DFT results

Q: What does ωB97M(2)//PBE0-D3(BJ) give for the gas-phase reaction BiH2(iBu) → BiH3 + Me2C=CH2 (remark: not checked against measurements)?
A: The reaction enthalpy at 298 K is 82.9 kJ/mol.

Task: estimate the ωB97M(2)//PBE0-D3(BJ) result for the gas-phase reaction CH3C(CH2)NCCH2 → CH2CCH2 + CH2CNH (remark: not checked against measurements).
Answer: reaction enthalpy at 298 K 140.0 kJ/mol

Task: estimate the ωB97M(2)//PBE0-D3(BJ) result for the gas-phase reaction Ir(EtCp)(chd) → Ir(EtCp) + chd (chd: 1,3-cyclohexadiene) (remark: not checked against measurements).
Answer: reaction enthalpy at 298 K 496.9 kJ/mol

Q: What does PBE0-D3(BJ)//ωB97X-D3(BJ) give for the gas-phase addition MoO2F2 + HCHO → Mo(HCOO)(OH)F2 (remark: not checked against measurements)?
A: The reaction enthalpy at 298 K is -32.1 kJ/mol.

Q: What does r2SCAN-D4//PBE0-D3(BJ) give for the gas-phase reaction Te(NHtBu)2 → Te(NH2)(NHtBu) + Me2C=CH2 (remark: not checked against measurements)?
A: The reaction enthalpy at 298 K is 68.9 kJ/mol.

Task: estimate the ωB97M-V//PBE0-D3(BJ) result for the gas-phase reaction BiH2(NEtMe) → BiH + HNEtMe (remark: not checked against measurements; spin-orbit coupling is treated only roughly).
Answer: reaction enthalpy at 298 K -24.7 kJ/mol, Gibbs energy of reaction at 298 K and 1 bar -67 kJ/mol, Gibbs energy of reaction at 500 K and 1 bar -95 kJ/mol and Gibbs energy of reaction at 700 K and 1 bar -123 kJ/mol

Task: estimate the r2SCAN+rVV10//PBE0-D3(BJ) result for the gas-phase reaction CH2ICHO → CH2CHO + I.
Answer: reaction enthalpy at 298 K 179.9 kJ/mol

Q: What does r2SCAN-D4//PBE0-D3(BJ) give for the gas-phase reaction WCl6 + H2O → WCl5(OH) + HCl (remark: not checked against measurements)?
A: The reaction enthalpy at 298 K is -9.1 kJ/mol.